{"formula": "Hg5Zn2Se7", "sg": "P1", "case": "Sb substituting for Se (site 2 of 4), 1 in 14", "xc": "SevenNet-0 (machine-learned potential)", "substitution energy [eV]": 0.7}
{"formula": "IrBiSe (0 0 1)", "sg": "P2_13", "case": "12.6 Å film", "xc": "HSE06", "theoretical smallest direct gap [eV]": 0.849}
{"formula": "RbAgHgTe2 (1 0 0)", "sg": "C2/m", "case": "6.9 Å film", "xc": "r2SCAN", "ionization potential [eV]": 4.1}
{"formula": "Ta2WMn (0 0 1)", "sg": "Pmma", "case": "8.8 Å film", "xc": "r2SCAN", "mean distance to the nearest neighbour [Å]": 2.643, "distance between the film's outermost nuclei [Å]": 6.500, "shortest distance between two atoms [Å]": 2.618}
{"formula": "Sr2CaRuO6", "sg": "Fm-3m", "xc": "HSEsol", "remark": "not the ground state", "volume [Å³/atom]": 13}
{"formula": "scheelite-type SrMoO4", "sg": "I4_1/a", "case": "Mg_Mo defect, 1 in 4", "xc": "r2SCAN", "lattice constant a [Å]": 5.466, "lattice constant c [Å]": 12.07, "mean distance from the doped site to its 4 nearest neighbours [Å]": 1.968, "change in volume per atom [%]": 2.476}
{"formula": "Fe6Al2B", "sg": "P-62m", "xc": "PBEsol", "lattice constant a [Å]": 6.360, "lattice constant c [Å]": 2.806}
{"formula": "Nb5Ga3", "case": "thin (101)-oriented layer, about 11 Å thick, with Hf for the outermost Nb", "xc": "HSE06", "work function [eV]": 3.8}
{"formula": "Cu3Au-type VPt3", "case": "Mn_V defect, 1 in 8", "xc": "PBEsol", "density of states within about 0.4 eV of the Fermi level [states/eV per atom]": 0.949, "spin polarisation near the Fermi level [%]": 57.81, "net spin moment of the cell [μB]": 12.29, "largest spin moment on one atom [μB]": 3.930}
{"formula": "Zr2MoB6 (10-10)", "sg": "P6/mmm", "case": "13.9 Å film", "xc": "PBEsol", "density of states within about 0.2 eV of the Fermi level [states/eV per atom]": 0.365}
{"formula": "PdAu2Zn6 (0 0 1)", "sg": "C2/m", "case": "7.8 Å film", "xc": "LDA", "density of states within about 0.2 eV of the Fermi level [states/eV per atom]": 0.303}
{"formula": "CaLa4Ag5", "sg": "P4/mmm", "case": "(110) surface, 10.5 Å film", "xc": "HISS", "work function [eV]": 2.9}
{"formula": "Tl3Al2GaSe4Te2", "sg": "Cm", "xc": "PBEsol0", "remark": "doubtful: it includes the strain energy of another functional's geometry", "energy of mixing from Tl3Ga3Se4Te2 and Tl3Al3Se4Te2 in the Cm structure [meV/atom]": -16.03}
{"formula": "H2MnP2O7", "sg": "C2/c", "xc": "r2SCAN+rVV10", "largest spin moment on one atom [μB]": 4.364}
{"formula": "V2PdAgS4", "sg": "P-3m1", "xc": "PET-OMat-S (machine-learned potential)", "bulk modulus [GPa]": 94}
{"formula": "CsAlTe2", "sg": "I4/mcm", "case": "Si substituting for Al, 1 in 8", "xc": "PBEsol", "remark": "doubtful: the moment doesn't fit the electron count, so bands are partly filled on this k-mesh", "net spin moment of the cell [μB]": 0.788, "largest spin moment on one atom [μB]": 0.111}
{"formula": "Sc2Co12P7", "sg": "P-6", "xc": "r2SCAN", "largest spin moment on one atom [μB]": 1.069}
{"formula": "PtN2O2", "sg": "R-3m", "case": "Co_Pt defect, 1 in 7", "xc": "LDA+U", "remark": "doubtful: the moment doesn't fit the electron count, so bands are partly filled on this k-mesh", "theoretical widest gap near the Fermi level [eV]": 1.383, "theoretical gap between filled and empty levels [eV]": 0.000}
{"formula": "Sc4PdAu2Ga", "sg": "R-3m", "case": "neutral Sc_Pd defect, 32-atom cell", "xc": "HSE06", "density of states within about 0.4 eV of the Fermi level [states/eV per atom]": 0.561}
{"formula": "Cs2Pt3Se4", "sg": "Fmmm", "case": "Br_Se defect, 1 in 16", "xc": "r2SCAN", "net spin moment of the cell [μB]": 1, "largest spin moment on one atom [μB]": 0.198}
{"formula": "ScBiSe3", "sg": "Cm", "xc": "SevenNet-0+D3(BJ) (machine-learned potential)", "elastic constant C44 [GPa]": 9.12, "Poisson's ratio (Hill average)": 0.312}
{"formula": "MgCd6ZnSe8", "sg": "I-4m2", "case": "neutral Se vacancy (next to 3 Cd and 1 Mg), 32-atom cell", "xc": "SCAN0", "theoretical widest gap near the Fermi level [eV]": 2.900, "theoretical gap between filled and empty levels [eV]": 2.900}
{"formula": "Zr3RhGa5", "sg": "P31m", "case": "neutral Ga_Zr defect, 27-atom cell", "xc": "r2SCAN+SOC", "density of states within about 0.4 eV of the Fermi level [states/eV per atom]": 0.397}
{"formula": "Zr6C2O (0 1 0)", "sg": "Pnnm", "case": "8.5 Å film", "xc": "SevenNet-l3i5 (machine-learned potential)", "surface energy [J/m2]": 1.3}